PET-OMat-S+D3(BJ) (machine-learned potential) predicts that ordered In0.25Ga0.75Se (space group #156) has an elastic constant C44 of 10.66 GPa. GGA-PBE gives rock-salt TiN (space group Fm-3m) an elastic constant C44 of 166.6 GPa, a Poisson's ratio (Hill average) of 0.223, a longitudinal speed of sound in a polycrystal of 9.948 km/s, a transverse speed of sound in a polycrystal of 5.941 km/s and an elastic Debye temperature of 921.9 K. In the lab, it shows a C44 of 163 GPa (cubic), a Poisson's ratio of 0.19 (cubic), a longitudinal speed of sound of 9.4 km/s (Brillouin scattering), a transverse speed of sound of 5.72 km/s (Brillouin scattering) and a Debye temperature of 650 K. GGA-PBEsol predicts that the Li-Au-Ga compound LiAuGa2 (space group #225) (lattice parameters set to LiIrGa2 values) has an elastic constant C44 of 69.33 GPa and a Poisson's ratio (Hill average) of 0.426. SevenNet-0 (machine-learned potential) gives the Ru-Cu-Al compound RuCuAl2 (space group #123) an elastic constant C44 of 40.13 GPa, a Poisson's ratio (Hill average) of 0.388, a longitudinal speed of sound in a polycrystal of 5.644 km/s, a transverse speed of sound in a polycrystal of 2.417 km/s and an elastic Debye temperature of 342.3 K.